{"formula": "MnRhS4", "sg": "P21/c", "xc": "r2SCAN", "electrons per atom (filled shells, Mn 3d)": 6.0, "band centre from the Fermi level (filled shells, Mn 3d) [eV]": -1.37, "electrons per atom (filled shells, Rh 4d)": 7.9, "band centre from the Fermi level (filled shells, Rh 4d) [eV]": -3.44, "electrons per atom (filled shells, S 3p)": 4.2, "band centre from the Fermi level (filled shells, S 3p) [eV]": -5.16}
{"formula": "CaCu4Ag8", "sg": "#139", "xc": "r2SCAN", "electrons per atom (filled shells, Cu 3d)": 9.8, "band centre from the Fermi level (filled shells, Cu 3d) [eV]": -2.64, "electrons per atom (filled shells, Ag 4d)": 9.9, "band centre from the Fermi level (filled shells, Ag 4d) [eV]": -5.00}